Computed values

When monoclinic ordered Tl2Te0.5Se0.5 (space group P21/m, #11) is calculated with r2SCAN+rVV10, the Tl–Se nearest-neighbor distance is 3.02 Å and the Tl–Te nearest-neighbor distance is 3.15 Å.
When Y2Pt5Zn5 (space group Pmmm) is calculated with r2SCAN meta-GGA, the volume is 17.1 Å3/atom.